Calculations on a Mn-for-Sn substitution (Mn_Sn) in monoclinic AgSnO(AsO4) in C2/c, monoclinic (equilibrated with the crystal's decomposition phases) with r2SCAN with HSE06 band edges (remark: further charges may be stable) yield a formation energy with the Fermi level at midgap of 0.63 eV.